Calculated properties

Calculations on an O atom (bonded to 2 In, 1 Ga and 1 Zn; 2.45 Å from the defect) at an O vacancy (charge +2; the missing O was bonded to 2 In and 2 Ga; nearest metals Ga at 2.0 Å, Ga at 2.3 Å, In at 2.5 Å, In at 2.5 Å and Ga at 3.0 Å) in amorphous InGaZnO4 (cooled at 3 K/ps) with LAK on r2SCAN geometries (remark: such values missed their lab check; a learned potential made the glass) yield a ¹⁷O quadrupole coupling C_Q (eQV_zz/h) of 2.20 MHz.